crystal  space group  system  method  result
VGeO4  I-4  neutral vanadium interstitial, 30-atom simulation cell  r²SCAN  net μ_spin per cell 10 μB; max. atomic spin moment m_s 2.307 μB
AlSc2N  P6_3/mmc  point defect In_Al, 1 out of 8  LDA  mean density of states in a window of roughly ±0.4 eV centred on E_F 0.587 states/eV per atom
RuLaAsO(100) surface  P4/nmm  t_film = 6.1 Å  MACE-MPA-0 (machine-learned potential)  specific surface energy 1.3 J m-2
Zn2AuRu  P4/mmm  -  v2-sregTM  mean density of states in a window of roughly ±0.4 eV centred on E_F 0.400 states/eV per atom
Ni3CoSi4  R3  neutral point defect Ni_Si (next to 2 Co, 5 Ni and 6 Si), 32-atom cell, chemical potentials of the pure elements  r²SCAN  formation enthalpy -0.7 eV
AgCo4Se8(001) surface  F-43m  t_film = 14.9 Å  r2SCAN+rVV10  mean density of states in a window of roughly ±0.2 eV centred on E_F 0.482 states/eV per atom
Al2SSe2  I4_1md  neutral point defect V_S, 30-atom cell, chemical potentials of the pure elements  r²SCAN  formation enthalpy 3.7 eV
CaCo2Sn2  I4/mmm  (101) surface, 3.9 Å film  MACE-MPA-0 (machine-learned potential)  specific surface energy 0.9 J m-2